Relaxed structures from a DFT study of the reaction O-InMe2* + O3 → O-InMe(OOOMe)* (oxidant's insertion; following O-H* + InMe3 → O-InMe2* + CH4; the grafted In is bonded to one O and one OH of the surface) on hydroxylated bixbyite In2O3(111), with 3.4 bridging OH per nm²

They can include metastable forms and reference structures, such as a clean host or a free molecule. Learned potentials proposed many of the starting structures, and made any amorphous part.

A slab (C2H17In49O81), relaxed in r2SCAN+rVV10 with the first 49 atoms held:
149
Lattice="14.3236 0 0 -7.1618 12.4046 0 0 0 27.5" pbc="T T F"
H 4.276 0.312 6.001
H 11.913 3.546 6
H 5.291 8.563 6
H 0.086 6.326 6.257
H -1.729 9.163 6.256
H 1.632 9.319 6.257
O 4.125 0.157 6.938
O 12.12 3.493 6.937
O 5.232 8.755 6.94
O -0.043 6.332 7.211
O 1.694 9.202 7.21
O -1.659 9.272 7.21
O 3.449 5.996 7.622
O -3.696 6.416 7.621
O 0.241 12.394 7.621
O 8.838 3.029 7.812
O 5.363 3.233 7.812
O 7.277 6.14 7.812
O 10.528 0.13 7.859
O 2.008 3.218 7.858
O 8.942 9.052 7.859
In -1.904 5.331 8.169
In 3.492 8.091 8.17
In -1.595 11.385 8.169
In 3.666 1.933 8.328
In 7.031 1.986 8.265
In 10.812 2.209 8.328
In 9.084 5.096 8.264
In 5.364 5.319 8.264
In 7 8.26 8.328
In -0.003 8.269 8.389
In 1.7 5.216 8.525
In -3.497 8.32 8.525
In 1.79 11.269 8.525
In 0.347 2.245 8.673
In -5.394 10.978 8.673
In 5.04 11.583 8.672
O 1.87 0.644 8.817
O 12.826 1.298 8.816
O 6.782 10.46 8.818
O -0.257 4.351 9.133
O 3.517 10.007 9.134
O -3.268 10.448 9.133
O 5.279 0.783 9.196
O 11.002 4.181 9.196
O 5.198 7.437 9.195
O -1.653 7.294 9.305
O 1.667 7.327 9.305
O -0.021 10.185 9.306
O 7.325 2.227 10.34
O 5.446 4.942 10.33
O 8.724 5.187 10.341
O 3.477 2.353 10.522
O 7.45 8.201 10.52
O 10.542 1.832 10.552
O 1.942 4.888 10.686
O -3.9 8.276 10.694
O 1.953 11.655 10.707
O 0.298 2.031 10.835
O -5.547 11.14 10.829
O 5.26 11.646 10.842
In 12.551 1.355 11.148
In 2.055 0.871 11.166
In 5.387 1.31 11.188
In 10.501 4.033 11.213
In 5.565 7.071 11.209
In 6.896 10.178 11.157
In 0.002 4.145 11.31
In -3.578 10.336 11.315
In 3.572 10.336 11.313
In 7.158 4.118 11.366
In 0.265 10.485 11.438
In 8.77 1.184 11.539
In 3.81 4.228 11.471
In 1.78 6.928 11.451
In 8.905 6.979 11.468
In -2.061 7.389 11.46
O -0.291 6.259 11.772
O 1.857 9.033 11.772
O -1.588 9.539 11.788
O -1.924 3.397 11.935
O 5.186 9.043 11.95
O -3.259 12.386 11.953
O 6.859 0.058 12.089
O 10.835 5.919 12.134
O 3.758 6.436 12.131
O 5.592 3.044 12.386
O 8.884 3.255 12.393
O 6.996 6.018 12.376
O 7.262 10.443 13.249
O 1.637 0.985 13.283
O 12.678 0.96 13.265
O 0.276 3.969 13.48
O 3.304 4.087 13.47
O 9.023 7.474 13.471
O -3.87 10.177 13.477
O 3.537 10.675 13.47
O 9.058 0.733 13.663
O 1.486 7 13.802
O -1.862 7.624 13.792
In 2.098 9.09 13.937
O 0.366 10.265 13.916
In -0.342 6.04 13.958
In -1.781 9.682 13.968
In -1.651 3.073 14.112
In 5.387 9.44 14.108
In -3.747 12.339 14.119
In 7.111 0.088 14.209
In 7.169 12.365 14.209
In 3.489 6.075 14.337
In 10.653 6.339 14.33
In 10.977 0.19 14.396
In 1.867 2.928 14.488
In 8.941 2.96 14.478
In 5.178 3.202 14.454
In 7.276 6.298 14.452
In 8.757 9.298 14.462
O -1.995 5.074 14.782
O 3.785 8.168 14.777
O -1.857 11.616 14.785
O 7.002 2.144 14.889
O 10.891 2.324 14.943
O 8.942 5.047 14.896
O 5.454 5.26 14.894
O 3.658 1.844 15.029
O 6.922 8.298 15.063
O 5.56 11.319 15.24
O 0.012 1.937 15.36
O -5.461 11.423 15.369
O 2.168 4.804 15.688
O -4.089 8.12 15.697
H -0.115 1.703 16.303
H -5.506 11.653 16.317
O 3.343 12.362 16.54
H 2.268 4.798 16.644
H -4.228 7.95 16.633
H 10.44 0.883 16.81
In 5.069 11.326 17.249
O 13.707 0.4 17.593
H 7.543 9.979 17.739
H 4.921 8.744 17.928
H -5.047 9.897 18.123
O -5.756 11.76 18.162
C -5.991 10.38 18.387
C 4.707 9.642 18.507
O 0.238 0.108 18.67
H 3.662 9.644 18.808
H 5.345 9.681 19.387
H 8.103 10.19 19.437

A slab (C2H17In49O81), relaxed in r2SCAN+rVV10 with the first 49 atoms held:
149
Lattice="14.3236 0 0 -7.1618 12.4046 0 0 0 27.5" pbc="T T F"
H 4.276 0.312 6.001
H 11.913 3.546 6
H 5.291 8.563 6
H 0.086 6.326 6.257
H -1.729 9.163 6.256
H 1.632 9.319 6.257
O 4.125 0.157 6.938
O 12.12 3.493 6.937
O 5.232 8.755 6.94
O -0.043 6.332 7.211
O 1.694 9.202 7.21
O -1.659 9.272 7.21
O 3.449 5.996 7.622
O -3.696 6.416 7.621
O 0.241 12.394 7.621
O 8.838 3.029 7.812
O 5.363 3.233 7.812
O 7.277 6.14 7.812
O 10.528 0.13 7.859
O 2.008 3.218 7.858
O 8.942 9.052 7.859
In -1.904 5.331 8.169
In 3.492 8.091 8.17
In -1.595 11.385 8.169
In 3.666 1.933 8.328
In 7.031 1.986 8.265
In 10.812 2.209 8.328
In 9.084 5.096 8.264
In 5.364 5.319 8.264
In 7 8.26 8.328
In -0.003 8.269 8.389
In 1.7 5.216 8.525
In -3.497 8.32 8.525
In 1.79 11.269 8.525
In 0.347 2.245 8.673
In -5.394 10.978 8.673
In 5.04 11.583 8.672
O 1.87 0.644 8.817
O 12.826 1.298 8.816
O 6.782 10.46 8.818
O -0.257 4.351 9.133
O 3.517 10.007 9.134
O -3.268 10.448 9.133
O 5.279 0.783 9.196
O 11.002 4.181 9.196
O 5.198 7.437 9.195
O -1.653 7.294 9.305
O 1.667 7.327 9.305
O -0.021 10.185 9.306
O 7.325 2.225 10.341
O 5.446 4.941 10.33
O 8.723 5.186 10.341
O 10.539 1.833 10.55
O 3.478 2.354 10.521
O 7.45 8.201 10.521
O 1.943 4.888 10.686
O -3.901 8.276 10.693
O 1.954 11.653 10.71
O 0.299 2.03 10.835
O -5.548 11.142 10.829
O 5.259 11.645 10.84
In 12.548 1.355 11.144
In 2.056 0.872 11.161
In 5.389 1.31 11.187
In 10.5 4.033 11.213
In 5.565 7.073 11.211
In 6.894 10.176 11.158
In 0.002 4.147 11.307
In -3.579 10.335 11.313
In 3.575 10.336 11.317
In 7.158 4.118 11.366
In 0.265 10.482 11.439
In 8.77 1.182 11.542
In 3.81 4.228 11.472
In 1.781 6.929 11.452
In 8.905 6.979 11.469
In -2.061 7.389 11.46
O -0.29 6.261 11.769
O 1.86 9.034 11.777
O -1.589 9.54 11.788
O -1.924 3.399 11.931
O 5.185 9.043 11.954
O -3.26 12.39 11.952
O 6.858 0.056 12.09
O 10.835 5.918 12.133
O 3.758 6.432 12.133
O 5.592 3.042 12.388
O 8.882 3.252 12.394
O 6.995 6.017 12.375
O 7.259 10.445 13.247
O 1.642 0.992 13.286
O 12.67 0.959 13.254
O 0.279 3.973 13.474
O 3.306 4.08 13.475
O 9.026 7.472 13.472
O -3.874 10.181 13.47
O 3.548 10.677 13.482
O 9.058 0.73 13.666
O 1.488 7 13.803
O -1.86 7.622 13.787
In 2.099 9.092 13.942
O 0.364 10.263 13.917
In -0.341 6.042 13.955
In -1.789 9.679 13.97
In -1.655 3.072 14.105
In 5.387 9.452 14.123
In -3.748 12.335 14.113
In 7.111 0.082 14.209
In 7.168 12.371 14.19
In 3.492 6.077 14.336
In 10.653 6.338 14.333
In 10.979 0.192 14.41
In 1.86 2.929 14.482
In 8.939 2.958 14.478
In 5.177 3.199 14.455
In 7.276 6.298 14.451
In 8.756 9.296 14.466
O -1.994 5.073 14.778
O 3.786 8.167 14.775
O -1.861 11.616 14.787
O 6.998 2.138 14.893
O 10.889 2.323 14.941
O 8.94 5.044 14.891
O 5.453 5.256 14.894
O 6.919 8.295 15.048
O 3.651 1.839 15.051
O -0.013 1.943 15.345
O 5.585 11.351 15.258
O -5.466 11.408 15.365
O 2.174 4.796 15.69
O -4.074 8.134 15.677
H -0.224 1.738 16.283
H -5.534 11.634 16.31
O 3.333 12.318 16.543
H 2.232 4.829 16.649
H -4.147 8.038 16.631
H 10.349 0.818 16.848
H 2.913 1.356 17.348
In 5.146 11.457 17.281
O 13.443 0.793 17.717
H 1.418 2.259 17.701
O 1.367 0.195 17.912
C 2.058 1.434 18.026
H 5.353 8.888 17.987
O 0.11 0.327 18.636
C 5.135 9.772 18.583
H 4.157 9.672 19.048
H 2.386 1.595 19.054
H 5.898 9.906 19.347

A slab (C2H17In49O81), relaxed in r2SCAN+rVV10 with the first 49 atoms held:
149
Lattice="14.3236 0 0 -7.1618 12.4046 0 0 0 27.5" pbc="T T F"
H 4.276 0.312 6.001
H 11.913 3.546 6
H 5.291 8.563 6
H 0.086 6.326 6.257
H -1.729 9.163 6.256
H 1.632 9.319 6.257
O 4.125 0.157 6.938
O 12.12 3.493 6.937
O 5.232 8.755 6.94
O -0.043 6.332 7.211
O 1.694 9.202 7.21
O -1.659 9.272 7.21
O 3.449 5.996 7.622
O -3.696 6.416 7.621
O 0.241 12.394 7.621
O 8.838 3.029 7.812
O 5.363 3.233 7.812
O 7.277 6.14 7.812
O 10.528 0.13 7.859
O 2.008 3.218 7.858
O 8.942 9.052 7.859
In -1.904 5.331 8.169
In 3.492 8.091 8.17
In -1.595 11.385 8.169
In 3.666 1.933 8.328
In 7.031 1.986 8.265
In 10.812 2.209 8.328
In 9.084 5.096 8.264
In 5.364 5.319 8.264
In 7 8.26 8.328
In -0.003 8.269 8.389
In 1.7 5.216 8.525
In -3.497 8.32 8.525
In 1.79 11.269 8.525
In 0.347 2.245 8.673
In -5.394 10.978 8.673
In 5.04 11.583 8.672
O 1.87 0.644 8.817
O 12.826 1.298 8.816
O 6.782 10.46 8.818
O -0.257 4.351 9.133
O 3.517 10.007 9.134
O -3.268 10.448 9.133
O 5.279 0.783 9.196
O 11.002 4.181 9.196
O 5.198 7.437 9.195
O -1.653 7.294 9.305
O 1.667 7.327 9.305
O -0.021 10.185 9.306
O 7.327 2.235 10.335
O 5.451 4.941 10.328
O 8.725 5.188 10.339
O 10.543 1.833 10.546
O 3.471 2.351 10.524
O 7.451 8.205 10.522
O 1.943 4.891 10.686
O -3.904 8.274 10.691
O 1.957 11.65 10.709
O 0.299 2.03 10.839
O -5.551 11.141 10.833
O 5.259 11.645 10.846
In 12.548 1.352 11.148
In 2.047 0.869 11.172
In 5.385 1.315 11.184
In 10.498 4.035 11.209
In 5.569 7.079 11.212
In 6.894 10.181 11.164
In 0.002 4.149 11.306
In -3.58 10.335 11.309
In 3.572 10.325 11.323
In 7.161 4.119 11.366
In 0.267 10.481 11.448
In 8.769 1.184 11.527
In 3.815 4.229 11.461
In 1.784 6.932 11.457
In 8.905 6.978 11.464
In -2.06 7.388 11.458
O -0.292 6.258 11.772
O 1.866 9.027 11.782
O -1.6 9.535 11.773
O -1.927 3.4 11.925
O 5.2 9.047 11.964
O -3.268 12.392 11.954
O 6.852 0.07 12.072
O 10.839 5.918 12.134
O 3.767 6.425 12.126
O 5.596 3.043 12.386
O 8.887 3.259 12.393
O 6.999 6.018 12.373
O 1.622 0.969 13.311
O 12.677 0.973 13.267
O 7.263 10.458 13.267
O 0.273 3.962 13.475
O 3.309 4.072 13.461
O 9.031 7.464 13.467
O -3.874 10.182 13.47
O 3.549 10.657 13.483
O 9.064 0.742 13.638
O 1.501 6.988 13.786
O -1.854 7.623 13.794
O 0.346 10.294 13.822
In -0.332 6.041 13.959
In 2.08 9.097 13.974
In -1.782 9.682 13.954
In -1.673 3.074 14.089
In 5.395 9.483 14.14
In -3.738 12.336 14.111
In 7.118 0.079 14.187
In 7.146 12.368 14.232
In 3.494 6.053 14.325
In 10.659 6.335 14.331
In 10.966 0.175 14.417
In 7.277 6.286 14.448
In 1.871 2.928 14.471
In 8.951 2.947 14.475
In 5.188 3.186 14.454
In 8.762 9.284 14.452
O 3.828 8.135 14.723
O -1.99 5.069 14.778
O -1.856 11.613 14.79
O 7.009 2.127 14.895
O 8.948 5.037 14.89
O 5.459 5.24 14.889
O 3.654 1.837 15.034
O 10.897 2.299 14.97
O 6.927 8.29 15.035
O 5.561 11.387 15.295
O 0.016 1.957 15.385
O -5.452 11.394 15.4
O 2.17 4.795 15.677
O -4.082 8.124 15.684
H -0.15 1.941 16.336
O 1.634 8.767 16.264
H -5.39 11.51 16.354
O 3.035 11.97 16.367
H 2.251 4.829 16.634
H -4.189 7.997 16.631
H 9.803 0.322 16.814
O 1.257 9.861 16.908
In 4.905 11.324 17.337
H 3.901 8.788 17.44
H 5.663 8.753 17.378
H 12.397 1.601 17.552
C 4.804 9.239 17.846
O 1.409 9.831 18.149
H -0.44 0.807 18.161
C 12.79 0.787 18.166
H 4.837 9.093 18.924
H 12.464 0.941 19.195

A slab (C2H17In49O81), relaxed in r2SCAN+rVV10 with the first 49 atoms held:
149
Lattice="14.3236 0 0 -7.1618 12.4046 0 0 0 27.5" pbc="T T F"
H 4.276 0.312 6.001
H 11.913 3.546 6
H 5.291 8.563 6
H 0.086 6.326 6.257
H -1.729 9.163 6.256
H 1.632 9.319 6.257
O 4.125 0.157 6.938
O 12.12 3.493 6.937
O 5.232 8.755 6.94
O -0.043 6.332 7.211
O 1.694 9.202 7.21
O -1.659 9.272 7.21
O 3.449 5.996 7.622
O -3.696 6.416 7.621
O 0.241 12.394 7.621
O 8.838 3.029 7.812
O 5.363 3.233 7.812
O 7.277 6.14 7.812
O 10.528 0.13 7.859
O 2.008 3.218 7.858
O 8.942 9.052 7.859
In -1.904 5.331 8.169
In 3.492 8.091 8.17
In -1.595 11.385 8.169
In 3.666 1.933 8.328
In 7.031 1.986 8.265
In 10.812 2.209 8.328
In 9.084 5.096 8.264
In 5.364 5.319 8.264
In 7 8.26 8.328
In -0.003 8.269 8.389
In 1.7 5.216 8.525
In -3.497 8.32 8.525
In 1.79 11.269 8.525
In 0.347 2.245 8.673
In -5.394 10.978 8.673
In 5.04 11.583 8.672
O 1.87 0.644 8.817
O 12.826 1.298 8.816
O 6.782 10.46 8.818
O -0.257 4.351 9.133
O 3.517 10.007 9.134
O -3.268 10.448 9.133
O 5.279 0.783 9.196
O 11.002 4.181 9.196
O 5.198 7.437 9.195
O -1.653 7.294 9.305
O 1.667 7.327 9.305
O -0.021 10.185 9.306
O 7.326 2.225 10.34
O 5.448 4.94 10.329
O 8.724 5.185 10.341
O 3.475 2.351 10.523
O 7.45 8.202 10.522
O 10.544 1.83 10.552
O 1.943 4.889 10.683
O -3.901 8.277 10.695
O 1.952 11.654 10.707
O 0.299 2.03 10.837
O -5.548 11.14 10.83
O 5.259 11.647 10.843
In 2.053 0.869 11.173
In 5.387 1.309 11.188
In 12.552 1.352 11.153
In 10.501 4.032 11.213
In 5.567 7.071 11.209
In 6.896 10.179 11.16
In 0.001 4.149 11.305
In -3.58 10.338 11.316
In 3.572 10.336 11.312
In 7.159 4.116 11.366
In 0.263 10.484 11.438
In 8.772 1.182 11.54
In 3.811 4.228 11.467
In 1.781 6.929 11.45
In 8.905 6.978 11.468
In -2.062 7.391 11.46
O -0.291 6.265 11.766
O 1.856 9.035 11.772
O -1.592 9.543 11.79
O -1.925 3.395 11.934
O 5.185 9.042 11.947
O -3.26 12.39 11.957
O 6.859 0.057 12.09
O 10.837 5.917 12.133
O 3.759 6.435 12.13
O 5.595 3.041 12.387
O 8.885 3.252 12.394
O 6.997 6.015 12.374
O 1.634 0.971 13.299
O 12.685 0.96 13.274
O 7.254 10.448 13.252
O 0.28 3.983 13.463
O 3.308 4.085 13.466
O 9.026 7.47 13.47
O -3.878 10.187 13.478
O 3.541 10.674 13.47
O 9.063 0.731 13.664
O 1.488 7.002 13.798
O -1.861 7.624 13.789
In 2.097 9.092 13.937
O 0.363 10.264 13.918
In -0.34 6.043 13.953
In -1.79 9.68 13.971
In -1.652 3.076 14.107
In 5.386 9.444 14.106
In -3.746 12.339 14.126
In 7.114 0.083 14.208
In 7.165 12.364 14.239
In 3.49 6.074 14.333
In 10.654 6.337 14.333
In 10.983 0.186 14.404
In 7.277 6.292 14.45
In 1.866 2.934 14.475
In 8.946 2.954 14.477
In 5.18 3.198 14.454
In 8.75 9.292 14.463
O -1.992 5.074 14.782
O 3.784 8.166 14.776
O -1.857 11.615 14.789
O 7.004 2.137 14.893
O 8.943 5.041 14.894
O 5.454 5.254 14.894
O 3.654 1.845 15.033
O 10.895 2.317 14.953
O 6.914 8.288 15.045
O 0.011 1.977 15.342
O 5.556 11.321 15.257
O -5.473 11.389 15.388
O 2.164 4.807 15.682
O -4.081 8.126 15.68
H -0.074 1.915 16.311
H -5.641 11.563 16.327
O 3.318 12.276 16.522
H 2.266 4.798 16.638
H -4.159 8.024 16.632
H 10.338 0.769 16.846
H 4.495 8.637 17.155
In 5.061 11.246 17.275
O 6.996 12.234 17.463
C 4.789 9.23 18.023
O 0.036 1.932 18.241
H 5.744 8.887 18.414
O 0.133 0.699 18.567
H 4.023 9.211 18.794
H 11.825 0.933 19.135
C 4.494 12.314 19.448
H 3.473 11.977 19.556
H 5.253 11.85 20.062

A slab (C2H17In49O81), relaxed in r2SCAN+rVV10 with the first 49 atoms held:
149
Lattice="14.3236 0 0 -7.1618 12.4046 0 0 0 27.5" pbc="T T F"
H 4.276 0.312 6.001
H 11.913 3.546 6
H 5.291 8.563 6
H 0.086 6.326 6.257
H -1.729 9.163 6.256
H 1.632 9.319 6.257
O 4.125 0.157 6.938
O 12.12 3.493 6.937
O 5.232 8.755 6.94
O -0.043 6.332 7.211
O 1.694 9.202 7.21
O -1.659 9.272 7.21
O 3.449 5.996 7.622
O -3.696 6.416 7.621
O 0.241 12.394 7.621
O 8.838 3.029 7.812
O 5.363 3.233 7.812
O 7.277 6.14 7.812
O 10.528 0.13 7.859
O 2.008 3.218 7.858
O 8.942 9.052 7.859
In -1.904 5.331 8.169
In 3.492 8.091 8.17
In -1.595 11.385 8.169
In 3.666 1.933 8.328
In 7.031 1.986 8.265
In 10.812 2.209 8.328
In 9.084 5.096 8.264
In 5.364 5.319 8.264
In 7 8.26 8.328
In -0.003 8.269 8.389
In 1.7 5.216 8.525
In -3.497 8.32 8.525
In 1.79 11.269 8.525
In 0.347 2.245 8.673
In -5.394 10.978 8.673
In 5.04 11.583 8.672
O 1.87 0.644 8.817
O 12.826 1.298 8.816
O 6.782 10.46 8.818
O -0.257 4.351 9.133
O 3.517 10.007 9.134
O -3.268 10.448 9.133
O 5.279 0.783 9.196
O 11.002 4.181 9.196
O 5.198 7.437 9.195
O -1.653 7.294 9.305
O 1.667 7.327 9.305
O -0.021 10.185 9.306
O 7.325 2.227 10.339
O 5.449 4.941 10.328
O 8.724 5.189 10.339
O 10.544 1.833 10.548
O 3.472 2.35 10.525
O 7.451 8.204 10.522
O 1.94 4.888 10.685
O -3.901 8.277 10.694
O 1.955 11.653 10.704
O 0.298 2.03 10.839
O -5.549 11.139 10.834
O 5.263 11.647 10.844
In 2.047 0.869 11.177
In 5.389 1.309 11.188
In 12.549 1.351 11.155
In 10.498 4.036 11.21
In 5.564 7.078 11.213
In 6.895 10.18 11.165
In 0.001 4.148 11.306
In -3.573 10.339 11.309
In 3.576 10.333 11.313
In 7.159 4.118 11.365
In 0.269 10.482 11.438
In 8.771 1.184 11.532
In 3.812 4.228 11.463
In 1.78 6.93 11.452
In 8.903 6.979 11.464
In -2.061 7.389 11.46
O -0.293 6.259 11.773
O 1.86 9.032 11.773
O -1.587 9.537 11.785
O -1.927 3.401 11.927
O 5.195 9.047 11.958
O -3.267 12.394 11.954
O 6.854 0.052 12.088
O 10.832 5.922 12.138
O 3.758 6.43 12.123
O 5.596 3.041 12.385
O 8.885 3.263 12.39
O 6.995 6.018 12.374
O 1.619 0.962 13.315
O 12.681 0.969 13.276
O 7.256 10.448 13.269
O 0.274 3.965 13.475
O 3.31 4.082 13.463
O 9.017 7.47 13.471
O -3.863 10.184 13.463
O 3.547 10.675 13.461
O 9.065 0.746 13.634
O 1.487 7.001 13.802
O -1.863 7.623 13.795
In 2.105 9.097 13.944
O 0.369 10.263 13.902
In -0.339 6.041 13.959
In -1.777 9.681 13.965
In -1.669 3.075 14.094
In 5.373 9.481 14.135
In -3.735 12.34 14.115
In 7.134 0.076 14.209
In 3.492 6.072 14.325
In 10.654 6.338 14.337
In 7.141 12.357 14.251
In 10.966 0.18 14.427
In 7.279 6.276 14.45
In 8.768 9.302 14.441
In 1.872 2.93 14.471
In 8.951 2.949 14.473
In 5.188 3.192 14.453
O 3.798 8.157 14.743
O -1.993 5.072 14.78
O -1.848 11.616 14.781
O 7.01 2.134 14.893
O 8.949 5.039 14.886
O 5.456 5.25 14.891
O 3.658 1.842 15.03
O 10.896 2.315 14.958
O 6.922 8.287 15.041
O 5.545 11.359 15.3
O 0.018 1.956 15.385
O -5.445 11.39 15.386
O 2.167 4.8 15.68
O -4.094 8.139 15.675
H -0.134 1.932 16.339
H -5.426 11.414 16.351
O 3.032 12.084 16.378
H 2.283 4.803 16.635
H -4.187 8.068 16.631
H 9.909 0.503 16.789
H 4.402 8.618 17.132
In 4.879 11.287 17.351
O 7.246 8.703 17.524
H 12.558 1.53 17.643
O 7.455 9.971 17.552
O 8.233 7.963 17.777
C 4.201 9.335 17.928
H -0.282 0.609 18.045
H 3.124 9.379 18.094
C 12.957 0.662 18.174
H 4.689 9.008 18.847
H 12.758 0.791 19.238

A slab (C2H17In49O81), relaxed in r2SCAN+rVV10 with the first 49 atoms held:
149
Lattice="14.3236 0 0 -7.1618 12.4046 0 0 0 27.5" pbc="T T F"
H 4.276 0.312 6.001
H 11.913 3.546 6
H 5.291 8.563 6
H 0.086 6.326 6.257
H -1.729 9.163 6.256
H 1.632 9.319 6.257
O 4.125 0.157 6.938
O 12.12 3.493 6.937
O 5.232 8.755 6.94
O -0.043 6.332 7.211
O 1.694 9.202 7.21
O -1.659 9.272 7.21
O 3.449 5.996 7.622
O -3.696 6.416 7.621
O 0.241 12.394 7.621
O 8.838 3.029 7.812
O 5.363 3.233 7.812
O 7.277 6.14 7.812
O 10.528 0.13 7.859
O 2.008 3.218 7.858
O 8.942 9.052 7.859
In -1.904 5.331 8.169
In 3.492 8.091 8.17
In -1.595 11.385 8.169
In 3.666 1.933 8.328
In 7.031 1.986 8.265
In 10.812 2.209 8.328
In 9.084 5.096 8.264
In 5.364 5.319 8.264
In 7 8.26 8.328
In -0.003 8.269 8.389
In 1.7 5.216 8.525
In -3.497 8.32 8.525
In 1.79 11.269 8.525
In 0.347 2.245 8.673
In -5.394 10.978 8.673
In 5.04 11.583 8.672
O 1.87 0.644 8.817
O 12.826 1.298 8.816
O 6.782 10.46 8.818
O -0.257 4.351 9.133
O 3.517 10.007 9.134
O -3.268 10.448 9.133
O 5.279 0.783 9.196
O 11.002 4.181 9.196
O 5.198 7.437 9.195
O -1.653 7.294 9.305
O 1.667 7.327 9.305
O -0.021 10.185 9.306
O 7.327 2.236 10.335
O 5.452 4.941 10.327
O 8.725 5.189 10.339
O 10.543 1.833 10.546
O 3.471 2.352 10.524
O 7.452 8.206 10.521
O 1.943 4.89 10.685
O -3.904 8.274 10.69
O 1.957 11.649 10.709
O 0.299 2.03 10.839
O -5.551 11.141 10.833
O 5.258 11.645 10.846
In 12.548 1.351 11.148
In 2.047 0.869 11.173
In 5.384 1.315 11.184
In 10.498 4.035 11.209
In 5.57 7.08 11.212
In 6.894 10.181 11.164
In 0.002 4.149 11.306
In -3.58 10.335 11.308
In 3.572 10.325 11.324
In 7.161 4.12 11.366
In 0.268 10.48 11.449
In 8.769 1.184 11.526
In 3.815 4.229 11.46
In 1.784 6.932 11.456
In 8.906 6.978 11.464
In -2.06 7.388 11.457
O -0.29 6.259 11.773
O 1.867 9.026 11.783
O -1.601 9.535 11.773
O -1.926 3.399 11.925
O 5.2 9.048 11.962
O -3.269 12.392 11.954
O 6.851 0.07 12.071
O 10.841 5.917 12.133
O 3.767 6.425 12.125
O 5.596 3.043 12.386
O 8.887 3.26 12.392
O 6.998 6.019 12.374
O 1.621 0.969 13.312
O 12.678 0.971 13.269
O 7.262 10.46 13.267
O 0.274 3.962 13.475
O 3.309 4.072 13.46
O 9.033 7.464 13.466
O -3.876 10.182 13.47
O 3.55 10.656 13.485
O 9.064 0.743 13.635
O 1.502 6.989 13.793
O -1.853 7.624 13.793
O 0.346 10.294 13.819
In -0.332 6.042 13.96
In 2.081 9.096 13.978
In -1.782 9.683 13.953
In -1.672 3.075 14.089
In 5.399 9.483 14.137
In -3.738 12.336 14.111
In 7.119 0.079 14.186
In 7.146 12.367 14.236
In 3.494 6.052 14.324
In 10.659 6.336 14.33
In 10.967 0.177 14.412
In 7.276 6.288 14.45
In 1.871 2.928 14.47
In 8.951 2.948 14.474
In 5.189 3.186 14.454
In 8.762 9.283 14.454
O 3.832 8.131 14.72
O -1.99 5.07 14.779
O -1.855 11.613 14.79
O 7.01 2.127 14.894
O 8.947 5.038 14.89
O 5.46 5.24 14.89
O 3.655 1.836 15.033
O 10.897 2.301 14.967
O 6.928 8.292 15.035
O 5.559 11.383 15.301
O 0.016 1.957 15.386
O -5.453 11.394 15.401
O 2.17 4.791 15.679
O -4.081 8.124 15.685
H -0.147 1.944 16.337
O 1.65 8.838 16.279
H -5.389 11.51 16.355
O 3.036 12.006 16.372
H 2.263 4.815 16.636
H -4.192 7.994 16.631
H 9.831 0.379 16.807
O 1.218 9.94 16.868
H 4.427 8.67 17.014
In 4.891 11.323 17.336
H 12.442 1.591 17.611
C 4.689 9.256 17.895
H -0.388 0.746 18.126
O 1.306 9.955 18.115
C 12.844 0.751 18.184
H 5.645 8.91 18.287
H 3.92 9.128 18.657
H 12.569 0.881 19.231
